According to PET-OMat-S (machine-learned potential), Ru replacing Fe in Fe2Co3Ni3 [No. 2] (on 1 of 8 sublattice sites) has a ΔE_sub of 0.5 eV.

At the SevenNet-l3i5 (machine-learned potential) level, a neutral Pd-site vacancy (site 4 of 4) in Pd9AuSn2 [No. 123] (24-atom supercell, referenced to the pure elements) shows a ΔEf of 1.0 eV.

At the SevenNet-0+D3(BJ) (machine-learned potential) level, a 2D form of Y2GeCl2 [No. 166] (1-layer) shows a cleavage energy Ecl of 0.3 J m-2.

According to r2SCAN, a neutral B-site vacancy in FeIrB [No. 43] (24-atom supercell, referenced to the pure elements) has a ΔEf of 1.5 eV.

According to PBEsol, the MnHfSb2(10-10) surface [No. 164] (13.7 Å thick film) has a mean NN distance of 2.719 Å, a distance between the top and bottom atomic planes of the slab of 12.83 Å and a shortest interatomic distance d_min of 2.654 Å.

At the HSE06 level, Ag replacing Co in Co2B [No. 140] (on 1 of 16 sublattice sites) (remark: doubtful: the cell isn't fully relaxed) shows a ΔE_sub of 1.9 eV.

According to PET-OMat-S (machine-learned potential), the Cu2SnTe3(010) surface [No. 44] (12.9 Å thick film) has an E_surf of 0.3 J m-2.

According to PET-OMAD-S (machine-learned potential), Au7Cu2 [No. 189] (remark: without LO-TO splitting) has an ω_max(Γ) of 175 cm⁻¹.

At the HSE06 level, the NbPdGa(110) surface [No. 107] (6.1 Å thick film) shows a calculated band gap of 0.0 eV.

At the r2SCAN level, La4AgPdNi6As8 [No. 121] shows a mean atomic volume of 18 Å³ per atom.

According to SG4, the ScAg2Zn(110) surface [No. 63] (10.2 Å thick film) has a workfunction of 3.6 eV.

According to MACE-MPA-0 (machine-learned potential), neutral antisite Sb on the Br sublattice (site 2 of 3) in Sr4SbBr5 [No. 12] (30-atom supercell, referenced to the pure elements) has a ΔEf of 3.6 eV.